Simulation summary

TiN(111), with a full layer of O in the places of the next N, and H on one O in three, reaction O-H* + Ru(cymene)(chd) → O-Ru(cymene)(chd·H)* (Ru(cymene)(chd) = (1,3-cyclohexadiene)(p-cymene)ruthenium), 0.93 nm² cell, gas at 10 Pa | transition-state theory on optB88-vdW//r²SCAN+rVV10 (remark: r2SCAN+rVV10 missed its lab check on sticking probabilities; a higher saddle may lie on the way; crowded by its periodic images) | Arrhenius activation energy of the reaction from the adsorbed state (250 °C) 1.03 eV | log10 of the rate constant of the reaction from the adsorbed state in s⁻¹ (250 °C) 3.1 | log10 of the reverse rate constant in s⁻¹ (250 °C) 7.9 | log10 of the forward rate per site in s⁻¹, ignoring the reverse reaction (250 °C) 2.3
clean Cu(111) surface, reaction [C4H9S]* + Ru(acac)2(CO)2 → acac* + [C4H9S]Ru(acac)(CO)2 (Ru(acac)2(CO)2 = bis(acetylacetonato)dicarbonylruthenium) at a full inhibitor layer of butanethiol (bound by BuSH → C4H9S* + ½ H2; 6.1 per nm²), less one molecule per cell,, 1.48 nm² supercell, gas pressure 10 Pa | transition-state theory on rev-vdW-DF2//r²SCAN+rVV10 (remark: not checked against measurements; a lower path may exist; a surface atom is drawn up, over an unknown barrier; an inhibitor lifts off the surface, over an unknown barrier; from a constrained structure, not a true saddle; with estimated vibrations) | Arrhenius activation energy of the reaction from the adsorbed state (250 °C) 4.47 eV | log10 of the rate constant of the reaction from the adsorbed state in s⁻¹ (250 °C) -30.2 | log10 of the reaction probability per collision (250 °C) -42.4